Calculated properties

HSE06 predicts that a defect pair of an oxygen interstitial defect and carbon on the nitrogen site (O(i)–C(N)) in beta-Si3N4 (lowest-energy configuration for each charge state) (remark: not checked against measurements) has a relaxation volume ΔV_rel of the 0 charge state of 5.0 Å³.

HSE06 predicts that a defect pair of fluorine on the oxygen site and aluminum on the hafnium site (FO–AlHf) in monoclinic HfO2 (lowest-energy configuration for each charge state) (remark: not checked against measurements) has a relaxation volume ΔV_rel of the 0 charge state of -2.9 Å³, a dE_f/dε for biaxial strain in the (001) plane, tension positive, q = 0 of 127 meV/% and a strain derivative of the defect formation energy under uniaxial tension along [100], charge state 0 of 19 meV/%.

r²SCAN gives a vacancy of Ga in CuAu-I ordered InGaAs2 in P-4m2 (an ordered alloy, in its lowest form at each charge) (remark: not checked against measurements) a trace of the relaxation volume tensor for q = -2, E_F at the VBM of -14.1 Å³, a charge-state -2 relaxation volume, Fermi level pinned to the conduction band edge of -44.9 Å³, a change in formation energy per unit tensile biaxial strain in the (001) plane for charge state -2 with the Fermi level at the valence band maximum of 83 meV/%, a formation energy change per unit tensile strain under uniaxial stress along [100] (tetragonal axes), lowest value over orientations, q = -2, E_F at the valence band maximum of 31 meV/% and a maximum strain derivative of the defect formation energy over orientations, uniaxial tension along [100] of the tetragonal cell, charge state -2, Fermi level at the VBM of 51 meV/%.

r²SCAN predicts that manganese on the aluminum site (MnAl) in NiAl in #221 has an Ω_rel (supercell size: 216 sites) of 1.3 Å³, a minimum interatomic distance between the defect atom and Ni of 2.52 angstrom, a Q_Bader(Mn), defect atom of 0.60 e and a local magnetic moment of the Mn defect atom, positive when parallel to the cell's total moment of 3.67 μ_B.

DD-r²SCAN gives Co on Ge's site in diamond-cubic Ge in Fd-3m (in its lowest form at each charge) a relaxation volume ΔV_rel of the 0 charge state of -5.6 Å³, a (dE_f/dε_∥)_min over orientations, (001) biaxial strain, tension positive, q = 0 of -2 meV/%, a maximum dE_f/dε over defect orientations for biaxial tensile strain in the (001) plane, charge state 0 of 106 meV/%, a lowest slope of formation energy vs. tensile strain among defect orientations, uniaxial stress along [110], charge 0 of -1 meV/% and a maximum ∂E_form/∂ε over orientations, uniaxial tension along [110] with lateral relaxation, charge state 0 of 52 meV/%.

DD-r²SCAN predicts that gold on the magnesium site (AuMg) in B1 MgO (lowest-energy configuration for each charge state) (remark: not checked against measurements) has a trace of the relaxation volume tensor for q = -1, E_F at the VBM of 14.6 Å³, a charge-state -1 relaxation volume, Fermi level pinned to the conduction band edge of 4.2 Å³, a change in formation energy per unit tensile biaxial strain in the (001) plane for charge state -1 with the Fermi level at the valence band maximum of -230 meV/% and a strain derivative of the defect formation energy under uniaxial tension along [110], charge state -1, Fermi level at the VBM of -108 meV/%.

RPBE gives magnesium on the copper site (MgCu) in C16 CuAl2 (remark: not checked against measurements) a V_rel of 13.1 Å³, a formation energy sensitivity to equibiaxial tensile strain in the (001) plane, ∂E_form/∂ε of -89 meV/% and a formation energy change per unit tensile strain under [100] uniaxial stress of -29 meV/%.

HSE06 predicts that Cu on Hf's site in HfZrO4 in Pc (an ordered alloy, in its lowest form at each charge) (remark: not checked against measurements) has a trace of the relaxation volume tensor for q = -3, E_F at the VBM of 8.5 Å³, a charge-state -3 relaxation volume, Fermi level pinned to the conduction band edge of 3.3 Å³, a change in formation energy per unit tensile biaxial strain in the (001) plane for charge state -3 with the Fermi level at the valence band maximum of -97 meV/% and a strain derivative of the defect formation energy under uniaxial tension along [100], charge state -3, Fermi level at the VBM of 21 meV/%.

r²SCAN gives H migration by the interstitial mechanism in Re in P63/mmc (at the highest saddle for diffusion along [001], H next to 3 Re) (remark: rough, from a coarse k-mesh) a V_rel of 2.8 Å³.

HSE06 predicts that an indium-vacancy complex (VSi–InSi) in diamond cubic Si in #227 (lowest-energy configuration for each charge state) has a trace of the relaxation volume tensor for q = +1, E_F at the VBM of -11.6 Å³, a charge-state +1 relaxation volume, Fermi level pinned to the conduction band edge of -14.4 Å³, a change in formation energy per unit tensile biaxial strain in the (001) plane for charge state +1 with the Fermi level at the valence band maximum of 89 meV/%, a dE_f/dε for uniaxial stress ∥ [110] (ε > 0 in tension, q = +1, E_F = E_VBM, min. over orientations) of -1 meV/% and a strain coefficient of the formation energy (tension positive) for uniaxial loading along [110] with free lateral relaxation, most positive over orientations, charge +1, Fermi level at E_V of 84 meV/%.

HSE06 predicts that Ru on Ga's site in wurtzite GaN in P63mc (in its lowest form at each charge) (remark: not checked against measurements) has a trace of the relaxation volume tensor for q = +1, E_F at the VBM of 2.7 Å³, a charge-state +1 relaxation volume, Fermi level pinned to the conduction band edge of 8.8 Å³, a change in formation energy per unit tensile biaxial strain in the (001) plane for charge state +1 with the Fermi level at the valence band maximum of -88 meV/% and a strain derivative of the defect formation energy under uniaxial tension along [100], charge state +1, Fermi level at the VBM of -30 meV/%.

r²SCAN predicts that Zr vacancy in Zr4Al3 in P6/mmm (site of multiplicity 2 and symmetry 6mm) has an Ω_rel (supercell size: 112 sites) of -12.1 Å³.

GGA-PBEsol gives Zr on Ag's site in Ag in Fm-3m (remark: this method missed its lab check) a V_rel of 5.0 Å³, a formation energy sensitivity to equibiaxial tensile strain in the (111) plane, ∂E_form/∂ε of -42 meV/% and a formation energy change per unit tensile strain under [100] uniaxial stress of -6 meV/%.

HSE06 predicts that nitrogen on the oxygen site (NO) in α-quartz SiO2 in #154 (lowest-energy configuration for each charge state) (remark: not checked against measurements) has a relaxation volume ΔV_rel of the 0 charge state of 2.6 Å³.

DD-r²SCAN gives a defect pair of nitrogen on the oxygen site and chlorine on the oxygen site (NO–ClO) in m-ZrO2 (lowest-energy configuration for each charge state) (remark: not checked against measurements) a trace of the relaxation volume tensor for q = -1, E_F at the VBM of 6.5 Å³ and a charge-state -1 relaxation volume, Fermi level pinned to the conduction band edge of 6.2 Å³.

HSE06 gives magnesium on the copper site (MgCu) in Cu2O in #224 (lowest-energy configuration for each charge state) (remark: not checked against measurements) a trace of the relaxation volume tensor for q = +1, E_F at the VBM of -9.5 Å³, a charge-state +1 relaxation volume, Fermi level pinned to the conduction band edge of -5.7 Å³, a biaxial strain coefficient of the defect formation energy ((001) plane, tensile positive), lowest value over all orientations, charge state +1, Fermi energy at the valence-band edge of -1 meV/%, a maximum dE_f/dε over defect orientations for biaxial tensile strain in the (001) plane, q = +1, E_F at the VBM of 63 meV/%, a dE_f/dε for uniaxial stress ∥ [110] (ε > 0 in tension, q = +1, E_F = E_VBM, min. over orientations) of -3 meV/% and a strain coefficient of the formation energy (tension positive) for uniaxial loading along [110] with free lateral relaxation, most positive over orientations, charge +1, Fermi level at E_V of 34 meV/%.